DFT results

silicon (Fd-3m, #227) ((110)[1-10] shear loading, all other σij = 0) was studied in r²SCAN, where its interatomic distance of the Si-Si neighbours stretched most by the load at 0% strain in shear equals 2.356 Å, its interatomic distance of the Si-Si neighbours stretched most by the load at 1.4% strain in shear equals 2.356 Å, its interatomic distance of the Si-Si neighbours stretched most by the load at 3.5% strain in shear equals 2.356 Å, its interatomic distance of the Si-Si neighbours stretched most by the load at 7% strain in shear equals 2.358 Å, its interatomic distance of the Si-Si neighbours stretched most by the load at 10.5% strain in shear equals 2.361 Å and its interatomic distance of the Si-Si neighbours stretched most by the load at 14% strain in shear equals 2.364 Å.